* H-terminated Si(001)-(2×1), band of the symmetric B-H stretch of BH2 bonded to Ge and Si (one mode per cell) at the reacting site after the step BH3(g) + H* → BH2* + H2(g) (at a surface Ge atom next to Si), cell area 2.4 nm²: PBEsol (remark: not checked against measurements; the product may have lower forms) IR band intensity per simulation cell (electric field along the surface normal) 2.3 km/mol
* SiO2(101) (α-cristobalite, 4.9 single silanols/nm²), band of the symmetric Si-O stretch of O bonded to C and Si (mixed with the motion of the slab's own bonds; the lower in wavenumber of 2 such; one mode per cell) at the reacting site after the step O-H* + SiPh(OMe)3 → O-SiPh(OMe)2* + MeOH, cell area 1.6 nm²: rev-vdW-DF2 (remark: not checked against measurements; the product may have lower forms; less sure, as it couples to atoms that were held) IR band intensity per simulation cell (electric field along the surface normal) 0.1 km/mol
* β-Si3N4(0001) with 6.0 NH2 and 6.0 NH per nm², band of the torsion of NH2 bonded to Mo (one mode per cell) at the reacting site after the step N-MoCl4* + NH3 → N-MoCl3(NH2)* + HCl (earlier: MoCl5 binds at N-H and loses Cl as HCl; one surface proton had also moved), 1.5 nm² cell: PBEsol (remark: not checked against measurements; the product may have lower forms; less sure, as it couples to atoms that were held) IR band intensity per simulation cell (electric field along the surface normal) 13 km/mol